DFT results

With G0W0 with spin-orbit coupling, we obtain for Zn4In8Se15S in P3m1 a calculated band gap of 0.89 eV.
With r2SCAN meta-GGA, we obtain for Ga3Ni4Ti in No. 166 a density of 8.36 g/cm³, an energy above competing phases of 39 meV/atom, a cohesive energy of 4.42 eV/atom and a states at Fermi level of 0.57 per eV per atom.
With r2SCAN+rVV10, we obtain for Nb2SeS5 in P-1 a volume of 19.9 Å³ per atom.
With r2SCAN meta-GGA, we obtain for the (110) surface of CaHfW2N6 in C2/c a surface energy of 1.11 J/m².
With r2SCAN meta-GGA, we obtain for CsCl-type BaS a shear modulus of 24 GPa and a Young's modulus of 62 GPa.
Calculations on RhTl in Pm-3m with r2SCAN+rVV10 yield a density of 14.56 g/cm³, an energy above competing phases of 76 meV/atom, a cohesive energy of 4.00 eV/atom and a states at Fermi level of 0.75 per eV per atom.
With r2SCAN meta-GGA, we obtain for ScMg3CaO4N in No. 160 a net magnetic moment of 0.00 μB per atom.
With HSE06+D3, we obtain for Hg2BF7 in No. 166 a net magnetic moment of 0.00 μB per atom.